Calculated properties

| Compound | Space group | Functional | Result |
|---|---|---|---|
| Co₂AsP | Pmn2₁ | r2SCAN | distance between the nearest cobalt and phosphorus atoms 2.20 angstrom; distance between the nearest cobalt and arsenic atoms 2.29 angstrom |
| Y₄BiN₃ | P6₃/mmc | r2SCAN | distance between the nearest yttrium and nitrogen atoms 2.36 angstrom; distance between the nearest yttrium and bismuth atoms 3.24 angstrom |
| Sr₂CuRuO₆ | I4/m | r2SCAN+U | distance between the nearest ruthenium and oxygen atoms 1.91 angstrom; distance between the nearest copper and oxygen atoms 1.96 angstrom; distance between the nearest strontium and oxygen atoms 2.59 angstrom |
| Eu₃Si₂As₄ | P2₁/c | r2SCAN+rVV10 | distance between the nearest silicon and arsenic atoms 2.34 angstrom; distance between the nearest europium and arsenic atoms 3.01 angstrom |
| SrRuO3 | Cmmm | r2SCAN | distance between the nearest ruthenium and oxygen atoms 1.95 angstrom; distance between the nearest strontium and oxygen atoms 2.51 angstrom |
| MnIn₂TeO₈ | Cmmm | r2SCAN+U | distance between the nearest manganese and oxygen atoms 1.85 angstrom; distance between the nearest tellurium and oxygen atoms 1.91 angstrom; distance between the nearest indium and oxygen atoms 2.08 angstrom |
| double perovskite Ca₂FeWO₆ | - | r2SCAN+U | distance between the nearest tungsten and oxygen atoms 1.92 angstrom; distance between the nearest iron and oxygen atoms 2.06 angstrom; distance between the nearest calcium and oxygen atoms 2.33 angstrom |
| HfZrTiNiPd₃As₄ | Pm | r2SCAN | distance between the nearest nickel and arsenic atoms 2.39 angstrom; distance between the nearest palladium and arsenic atoms 2.46 angstrom; distance between the nearest titanium and arsenic atoms 2.53 angstrom; distance between the nearest zirconium and arsenic atoms 2.72 angstrom; distance between the nearest hafnium and arsenic atoms 2.74 angstrom |
| RbNpSbO₆ | Imma | r2SCAN+U | distance between the nearest antimony and oxygen atoms 1.96 angstrom; distance between the nearest neptunium and oxygen atoms 2.04 angstrom; distance between the nearest rubidium and oxygen atoms 3.03 angstrom |
| Fe₁₅O₁₆ | C2/m | r2SCAN+U | distance between the nearest iron and oxygen atoms 1.88 angstrom |
| Mg₄PtCu₂ | R3̄m | r2SCAN | distance between the nearest magnesium and copper atoms 2.62 angstrom; distance between the nearest magnesium and platinum atoms 2.72 angstrom |
| SiSe (silicon monoselenide) | Cmc2₁ | r2SCAN+rVV10 | distance between the nearest silicon and selenium atoms 2.30 angstrom |
| K3Tl3RuO8 | C2/m | r2SCAN | distance between the nearest ruthenium and oxygen atoms 1.99 angstrom; distance between the nearest thallium and oxygen atoms 2.18 angstrom; distance between the nearest potassium and oxygen atoms 2.69 angstrom |
| MgInGa | Amm2 | r2SCAN | distance between the nearest magnesium and gallium atoms 2.97 angstrom; distance between the nearest magnesium and indium atoms 3.03 angstrom; distance between the nearest indium and gallium atoms 3.05 angstrom |
| Rh4SiP | R-3m | r2SCAN | distance between the nearest rhodium and phosphorus atoms 2.35 angstrom; distance between the nearest rhodium and silicon atoms 2.41 angstrom |
| ErPtGa | Pnma | r2SCAN | distance between the nearest platinum and gallium atoms 2.58 angstrom; distance between the nearest erbium and platinum atoms 2.87 angstrom |